Compound & Symmetry & Theory & Result \\
\hline
Cs3Mn4P12O36 & Cm & r2SCAN+U & Cs 5p orbital occupancy per atom 6.0; VBM-referenced center of mass of the occupied Cs 5p partial DOS -7.27 eV; Mn 3d orbital occupancy per atom 5.1; VBM-referenced center of mass of the occupied Mn 3d partial DOS -2.50 eV; P 3p orbital occupancy per atom 1.0; VBM-referenced center of mass of the occupied P 3p partial DOS -6.80 eV \\
cubic ordered Mg$_{2}$Sn$_{0.75}$Ge$_{0.25}$ & Pm-3m & r2SCAN meta-GGA & Sn 5s orbital occupancy per atom 1.7; VBM-referenced center of mass of the occupied Sn 5s partial DOS -7.80 eV; Sn 5p orbital occupancy per atom 4.7; VBM-referenced center of mass of the occupied Sn 5p partial DOS -2.36 eV; Ge 4s orbital occupancy per atom 1.7; VBM-referenced center of mass of the occupied Ge 4s partial DOS -8.77 eV \\
C24H30S2Se4 & P-1 & r2SCAN+rVV10 & C 2p orbital occupancy per atom 3.1; VBM-referenced center of mass of the occupied C 2p partial DOS -6.31 eV; H 1s orbital occupancy per atom 0.7; VBM-referenced center of mass of the occupied H 1s partial DOS -6.05 eV; Se 4p orbital occupancy per atom 3.9; VBM-referenced center of mass of the occupied Se 4p partial DOS -4.14 eV \\
C15H14N2OS & P-1 & r2SCAN+rVV10 & C 2p orbital occupancy per atom 2.8; VBM-referenced center of mass of the occupied C 2p partial DOS -4.84 eV; H 1s orbital occupancy per atom 0.7; VBM-referenced center of mass of the occupied H 1s partial DOS -5.76 eV; O 2p orbital occupancy per atom 4.6; VBM-referenced center of mass of the occupied O 2p partial DOS -3.33 eV \\